RuCo2PdSi8 (P4/mmm) (at 8 GPa) was studied in GGA-PBE, where its lattice parameter a equals 3.736 Å, its unit-cell edge length c equals 11.64 Å, its crystal density equals 5.620 g/cc, its average distance from each atom to its closest neighbor equals 2.310 Å, its shortest bond length from Si to its first coordination sphere equals 2.264 Å and its maximum first-shell Si–neighbour separation r_max equals 2.642 Å.
Within PET-OMAD-S (machine-learned potential), Cd4SSe2Te (Pmm2) (+2% uniaxial strain along [010]) is found to have a volume per atom of 28.8 A^3/atom.
Within GGA-PBEsol, ordered Hf0.5Zr0.5O2 (Pmmn) (-0.8% uniaxial strain along [100]) (remark: doubtful) is found to have a direction-averaged hole mass m_h (harmonic mean) of 1.171 m0.
Within rev-vdW-DF2, Ru3Ni (Pmmm) is found to have a volume per atom of 13.1 A^3/atom.
Within MS2, Sc2InN3 (P-3m1) (at 4.5 GPa) is found to have a direction-averaged hole mass m_h (harmonic mean) of 0.409 m0.
Within GGA-PBEsol, CuMnS2 (R-3m) (on the lattice of CuMnSe2) is found to have a magnetization M of 1.00 μ_B/atom.
Ba2TiSnO6 (P4/mmm) (at 10 GPa) was studied in DFT-LDA, where its volume per atom equals 12.4 A^3/atom.
Within GGA-PBEsol, Ta2Nb2AsBi3 (C2) is found to have an electronic DOS in a window of about ±0.2 eV centered on the Fermi energy of 0.275 states/eV per atom.